Task: estimate the r2SCAN+rVV10 result for a neutral missing K atom in K2RuBr6 (space group C2/m, monoclinic) (36-atom supercell, referenced to the pure elements) (remark: doubtful: it includes the strain energy of another functional's geometry).
Answer: formation energy E_f 4.53 eV

Task: estimate the DFT (r2SCAN) result for Ba2AgHg3Ga6 (space group P-6m2, hexagonal).
Answer: V/N 23.4 Å³/atom

Task: estimate the LDA (VWN) result for the (110) surface of Ni5As (space group C2/m) (12.2 Å film) (remark: doubtful: it includes the strain energy of another functional's geometry).
Answer: surface energy 2.04 J/m^2

Q: What does mTASK give for the (010) surface of CsTlF2 (space group C2/m) (8.3 Å film) (remark: doubtful)?
A: The calculated electronic band gap is 5.43 eV.

Task: estimate the PET-MAD-S 1.6 (machine-learned potential) result for Ru5Ir4(100) (space group I4/mmm, tetragonal) (12.1-Å-thick slab).
Answer: surface energy 3.09 J/m^2

Task: estimate the MS-B86bl result for a (110)-oriented film of LaNi3Zn2 (about 12 Å thick, orientation given in the ordered crystal's axes, with platinum in place of the outermost nickel).
Answer: workfunction 3.80 eV

Q: What does rVV10 give for a Sb-on-Se substitution (site 6 of 8) in HfZrTa2Se8 (space group Cm, monoclinic) (substituted fraction x = 1/16)?
A: The substitutional energy is 1.65 eV.

Task: estimate the PET-MAD-S 1.6 (machine-learned potential) result for Pb6S5 (space group C2/m, monoclinic).
Answer: lowest ω_opt(Γ) (< 0 if imaginary) -60.75 cm⁻¹

Q: What does DFT (PBEsol) give for a neutral missing La atom in LaAg3Zn2 (space group P6/mmm, hexagonal) (36-atom supercell, referenced to the pure elements)?
A: The formation energy E_f is 2.62 eV.

Task: estimate the DFT (LDA) result for an As-on-Sb substitution (3-fold site) in kagome potassium vanadium antimonide (substituted fraction x = 1/15) (remark: doubtful: it includes the strain energy of another functional's geometry).
Answer: substitutional energy -0.38 eV

Q: What does DFT (PBEsol) give for FrPbSb(110) (space group C2/m, monoclinic) (8.6-Å-thick slab)?
A: The VBM depth below vacuum is 3.52 eV.

Q: What does PET-MAD-S 1.6 (machine-learned potential) give for CsCaHClF (space group Pmmm, orthorhombic)?
A: The bulk modulus is 33 GPa.